Th₂AsON in Cmmm by HSE06 hybrid DFT → computed Eg 1.18 eV
tetragonal thallium monoselenide by r2SCAN meta-GGA → computed Eg 0.38 eV; vs measured: band gap 0.75 eV (tetragonal)